DFT results

SnGe in P63mc, (10-10) surface, 7.4 Å film, hydrogen-capped
functional: DFT (LDA)
E_vac − E_CBM: 3.85 eV

Hf2Zr3N5 in C2/m, no. 12
functional: DFT-PBEsol
formation enthalpy: -1.92 eV per atom

NbMoTe4 in P-6m2, neutral Nb vacancy, 24-atom cell
functional: DFT (r2SCAN)
electronic DOS in a window of about ±0.4 eV centered on the Fermi energy: 0.340 states/eV per atom

Pb3S2Se in P-3m1, no. 164
functional: DFT-PBE
isotropic shear modulus μ (Hill approximation): 29.19 GPa
Young's modulus (Voigt–Reuss–Hill average): 73.52 GPa
elastic stiffness c11: 87.64 GPa
elastic stiffness c12: 27.03 GPa
elastic stiffness c13: 38.17 GPa
elastic stiffness c33: 76.05 GPa

Sr3CdIrO6 in R-3c, Ga substituting for Ir, 1 in 4
functional: DFT (LDA)
remark: doubtful
electronic DOS in a window of about ±0.4 eV centered on the Fermi energy: 0.315 states/eV per atom
spin polarisation in the vicinity of the Fermi level: -37.48 %
total magnetization of the cell: 3.794 μB

B1 LiCl, neutral missing Cl atom (v(Cl)), cell size N_atoms = 54
functional: DFT (r2SCAN)
calculated maximum gap around the Fermi energy: 4.279 eV
calculated E_gap (HOMO-LUMO): 1.052 eV
experiment: undoped LiCl (rock salt, Fm-3m): band gap 9.4 eV (mostly low-temperature values)

InGaSe2 in P63mc, no. 186, sheet, 4 layers thick
functional: PBE+D3(BJ)
CBM effective mass: 0.14 m0

NaLaZr2O6 in I-42m, no. 121
functional: DFT (r2SCAN)
remark: doubtful
formation enthalpy: -3.50 eV per atom

In6Se5S in Cm, no. 8
functional: PBE+D3(BJ)
formation enthalpy: -0.50 eV per atom

Ge4AsS2Cl in Pm, no. 6
functional: rev-vdW-DF2
remark: doubtful: the gap is so narrow that the bands may be crossed or inverted
calculated band gap: 0.12 eV

Pb3SSeTe in P3m1, (11-20) surface, 8.6 Å film
functional: DFT-PBEsol
calculated minimum direct band gap: 0.992 eV

YTh3(111) surface in Pm-3m, no. 221, slab thickness = 11.5 Å
functional: MACE-MPA-0 (machine-learned potential)
E_surf: 0.92 J/m2

ScZrGa2Ge2 in Amm2, no. 38, neutral missing Ga atom (v(Ga)) (site 1 of 2), pure-element reservoirs, 36-atom supercell
functional: DFT (r2SCAN)
energy of formation: 0.80 eV

ZrTiO4 in Pc, (010) surface, 14.9 Å film
functional: DFT (LDA)
remark: doubtful: it includes the strain energy of another functional's geometry
E_surf: 1.55 J/m2

ZrTaC2 in R-3m, no. 166, neutral Ta-on-Zr antisite (Ta(Zr)), cell size N_atoms = 28
functional: DFT (LDA)
electronic DOS in a window of about ±0.4 eV centered on the Fermi energy: 0.280 states/eV per atom

C15 CaRh2, Pd-on-Rh substitution (Pd(Rh)), 1/16 substitution
functional: r²SCAN+rVV10
electronic DOS in a window of about ±0.4 eV centered on the Fermi energy: 0.840 states/eV per atom

InGaBAs3(11-20) surface in P3m1, no. 156, slab thickness = 7.9 Å
functional: DFT-PBE
ionisation energy: 4.79 eV

GeIn2Te4 in R3m, no. 160
functional: r²SCAN+rVV10
lattice parameter a: 4.207 Å
unit-cell parameter c: 40.98 Å
ρ_calc: 6.444 g/cm3
average nearest-neighbour interatomic distance: 2.893 Å
average interlayer distance d: 13.66 Å

Na3LiI4 in P-43m, no. 215, neutral Cu in an interstitial position (Cu(i)), pure-element reservoirs, 32-atom supercell
functional: PET-OMat-S (machine-learned potential)
energy of formation: 1.88 eV

In3PAsSb(11-20) surface in P3m1, no. 156, slab thickness = 6.6 Å
functional: PBE+D3
ionisation energy: 4.82 eV

Co2Si(001) surface in Pnma, no. 62, slab thickness = 10.5 Å
functional: DFT-PBEsol
work function φ: 4.75 eV

NaLiTaNbO6 in C2, no. 5
functional: DFT-PBEsol
lattice parameter a: 5.122 Å
b-axis lattice constant: 9.658 Å
unit-cell parameter c: 5.286 Å

TiSiC2 in P63mc, no. 186, Nb-on-Ti substitution (Nb(Ti)), 1/8 substitution
functional: DFT-PBEsol
lattice parameter a: 3.217 Å
unit-cell parameter c: 10.39 Å
average bond length at the dopant site (4 nearest neighbors): 2.029 Å
ΔV_atom/V_atom: 0.778 %

reidite (ZrSiO4) in I41/a, (001) surface, 5.2 Å film
functional: HSE06@PBE
calculated minimum direct band gap: 6.306 eV